| Crystal | Space group | Case | Method | Remark | Result |
|---|---|---|---|---|---|
| Ba1 Ca3 Sn4 Zn4 | Cm, #8 | - | BEEF-vdW | - | calculated band gap Eg 0.00 eV |
| MgCd4Zn2Te7 | Imm2 | Al substituting for Zn (site 1 of 2), 1 in 4 | DFT (r2SCAN) | - | calculated widest band gap in the vicinity of the Fermi level 1.352 eV; calculated energy of the lowest unoccupied state relative to the highest occupied state 0.000 eV |
| CrPd3Au | C2/c | (001) surface, 4.5 Å film | DFT (r2SCAN) | not the ground state | work function φ 5.04 eV |
| As3 Mo1 Ta1 | C2/m, #12 | - | MACE-MPA-0 (machine-learned potential) | - | θD from the mean sound velocity 359.1 K |
| Sb1 Si1 Te3 | R-3, #148 | - | vdW-DF2 | - | hole effective mass mh* harmonically averaged over directions 0.627 m₀ |
| Mg1 Se1 Te3 Zn3 | Pmm2, #25 | neutral zinc-on-magnesium antisite defect, 32-atom cell, from the pure elements | DFT (r2SCAN) | - | energy of formation 1.14 eV |
| Au1 Fe2 Pd6 | Fmmm, #69 | - | DFT (PBEsol) | - | bulk modulus K 195 GPa |
| Al6 Cu3 Mn1 (11-20) surface | P3m1, #156 | 6.1 Å film | DFT (PBEsol) | - | work function φ 4.60 eV |
| S5 Sb6 Se1 | P1, #1 | - | PET-MAD-S 1.6 (machine-learned potential) | doubtful: it includes the strain energy of another functional's geometry | enthalpy of formation -0.09 eV per atom |
| Au4 Ca1 Sc1 | P4/mmm, #123 | platinum on the gold site (next to 5 Au, 4 Ca and 1 Sc), 1 in 16 | hybrid DFT (HSE06) | - | DOS within ~0.4 eV of EF 0.395 states/eV per atom |
| Ag1 Ga4 In1 Te8 | C2, #5 | cadmium on the gallium site (site 2 of 3), 12.5% Cd | DFT (r2SCAN) | doubtful: the moment doesn't fit the electron count, so bands are partly filled on this k-mesh | total spin moment per cell 0.827 μ_B; highest spin magnetic moment among all atomic sites 0.085 μ_B |
| Al2 C1 S1 (110) surface | I-42d, #122 | 7.1 Å film | WC | doubtful: it includes the strain energy of another functional's geometry | specific surface energy 1.58 J/m^2 |